We ran PBE on PbRuSe4 (Cmmm) and found that its density of states within about 0.4 eV of the Fermi level is 1.164 states/eV per atom.
When PdP6H12O4 (C2/m) is calculated with r2SCAN+rVV10, the density of states within about 0.4 eV of the Fermi level is 0.125 states/eV per atom.
We ran PBEsol on Ba2MnCdO4 (P4/mmm) and found that its density of states within about 0.4 eV of the Fermi level is 0.130 states/eV per atom and its largest spin moment on one atom is 2.328 μB.
We ran r²SCAN on monoclinic Ge$_{5}$C$_{7}$ (Cm) (-0.75% equibiaxial strain in (010)) and found that its density of states within about 0.4 eV of the Fermi level is 0.145 states/eV per atom, its energy relative to the unstrained cell is 0.312 meV/atom and its mean in-plane stress, positive in tension is -0.795 GPa.